Simulation summary

- CuMoO₆Sb (P4₂nm): r2SCAN+U magnitude of the Cu spin magnetic moment with spin-orbit coupling 0.69 μB, magnitude of the Mo spin magnetic moment with spin-orbit coupling 0.55 μB
- Bi₂ClEuO₄ (P4/mmm): r²SCAN magnitude of the Eu spin magnetic moment with spin-orbit coupling 5.97 μB
- ScNpS3 (Cmcm): r²SCAN magnitude of the Np spin magnetic moment with spin-orbit coupling 3.46 μB
- Ni-Pt-Cu compound NiPt₈Cu₂ (C2/m): r²SCAN magnitude of the Ni spin magnetic moment with spin-orbit coupling 1.06 μB, total spin moment M_spin with spin–orbit coupling (SOC) 1.62 μB per formula unit